We ran r2SCAN on MgCdS2 (space group I-42d, no. 122) and found that its shear modulus (Hill average) is 19.21 GPa, its Young's modulus (Hill average) is 52.11 GPa, its elastic constant C11 is 74.27 GPa, its elastic constant C12 is 53.58 GPa and its elastic constant C13 is 53.57 GPa. We ran PBEsol on HgCd2S2Se (space group R3m) and found that its shear modulus (Hill average) is 15.75 GPa, its Young's modulus (Hill average) is 43.29 GPa, its elastic constant C11 is 79.71 GPa, its elastic constant C12 is 49.15 GPa, its elastic constant C13 is 42.07 GPa and its elastic constant C33 is 89.50 GPa. When CrGeN2 (space group P63/mmc, no. 194) is calculated with PET-OMat-S (machine-learned potential), the shear modulus (Hill average) is 125.7 GPa, the Young's modulus (Hill average) is 305.1 GPa, the elastic constant C11 is 319.0 GPa, the elastic constant C12 is 103.5 GPa, the elastic constant C13 is 76.49 GPa and the elastic constant C33 is 462.1 GPa. When Mg2Zn3Se5 (space group R3m) is calculated with PBEsol, the shear modulus (Hill average) is 20.91 GPa, the Young's modulus (Hill average) is 55.86 GPa, the elastic constant C11 is 87.93 GPa, the elastic constant C12 is 43.89 GPa and the elastic constant C13 is 35.93 GPa. When BaBi (space group P-6m2, no. 187) is calculated with PET-OMAD-S (machine-learned potential), the shear modulus (Hill average) is 13.95 GPa, the Young's modulus (Hill average) is 35.48 GPa, the elastic constant C11 is 41.42 GPa, the elastic constant C12 is 23.25 GPa, the elastic constant C13 is 11.70 GPa and the elastic constant C33 is 57.05 GPa. When CaYZn2Ga4 (space group Amm2, no. 38) is calculated with PET-OMat-S (machine-learned potential), the shear modulus (Hill average) is 28.35 GPa, the Young's modulus (Hill average) is 73.50 GPa, the Poisson's ratio (Hill average) is 0.296, the longitudinal speed of sound in a polycrystal is 4.128 km/s, the transverse speed of sound in a polycrystal is 2.221 km/s and the elastic Debye temperature is 274.5 K. We ran PET-OMat-S (machine-learned potential) on Nb2CrMn (space group Fm-3m, no. 225) and found that its shear modulus (Hill average) is 72.25 GPa, its Young's modulus (Hill average) is 193.6 GPa, its elastic constant C11 is 346.5 GPa, its elastic constant C12 is 128.0 GPa, its elastic constant C44 is 54.47 GPa and its Poisson's ratio (Hill average) is 0.339. We ran MACE-MPA-0 (machine-learned potential) on MgPt2Cd (space group I4/mmm, no. 139) and found that its shear modulus (Hill average) is 54.91 GPa, its Young's modulus (Hill average) is 144.5 GPa, its elastic constant C11 is 188.8 GPa, its elastic constant C12 is 97.20 GPa, its elastic constant C13 is 109.6 GPa and its elastic constant C33 is 168.7 GPa. We ran PET-OMat-S (machine-learned potential) on MgLaZn (space group P-62m, no. 189) and found that its shear modulus (Hill average) is 14.81 GPa, its Young's modulus (Hill average) is 39.64 GPa, its elastic constant C11 is 54.20 GPa, its elastic constant C12 is 27.45 GPa, its elastic constant C13 is 38.02 GPa and its elastic constant C33 is 56.66 GPa. We ran PET-OMat-S (machine-learned potential) on Ba2AgN (space group R3m, no. 160) and found that its shear modulus (Hill average) is 12.45 GPa, its Young's modulus (Hill average) is 32.69 GPa, its elastic constant C11 is 42.54 GPa, its elastic constant C12 is 25.54 GPa, its elastic constant C13 is 16.99 GPa and its elastic constant C33 is 57.78 GPa. We ran MACE-MPA-0 (machine-learned potential) on AuInS2 (space group P42/m, no. 84) and found that its shear modulus (Hill average) is 5.22 GPa, its Young's modulus (Hill average) is 13.03 GPa, its elastic constant C11 is 13.55 GPa, its elastic constant C12 is 0.27 GPa, its elastic constant C13 is 4.09 GPa and its elastic constant C33 is 49.81 GPa. We ran PET-OMat-S (machine-learned potential) on Ni5Au (space group P4/mmm, no. 123) and found that its shear modulus (Hill average) is 63.09 GPa, its Young's modulus (Hill average) is 170.1 GPa, its elastic constant C11 is 279.8 GPa, its elastic constant C12 is 131.7 GPa, its elastic constant C13 is 167.1 GPa and its elastic constant C33 is 201.4 GPa.